Computed values

Crystal, Symmetry, System, Theory, Remark, Result, experiment
Mo, Im-3m, "neutral Mo vacancy, 32-atom cell, from the pure elements", spline MEAM (force field), -, formation energy 3.0 eV, "Mo (bcc, Im-3m): vacancy formation energy 3.2 eV (monovacancy, quenching)"
gallium(II) telluride, -, "neutral vacant Ga site (Va_Ga) in a sheet, 36-atom simulation cell", RPBE, "doubtful: the moment doesn't fit the electron count, so bands are partly filled on this k-mesh", computed largest gap near E_F 0.837 eV; computed energy of the lowest unoccupied state relative to the highest occupied state 0.000 eV, -
InAl3N4, P3m1, "C substituting for N (site 3 of 8), 4.17% C", DFT-PBEsol, doubtful, total spin moment per cell 0.181 μB; maximum local spin moment 0.049 μB, -
Ga3Hf5, P63/mcm, "neutral vacant Hf site (Va_Hf) (8-fold site), 32-atom cell, Ga-rich growth conditions", DFT-PBE, doubtful: it includes the strain energy of another functional's geometry, formation energy 1.6 eV, -